Simulation summary

crystal & space group & case & functional & electron band mass [m0] \\
\hline
NbSe2Br2 & C2/m & +3.6% biaxial strain in the (001) plane & PBE & 0.57 \\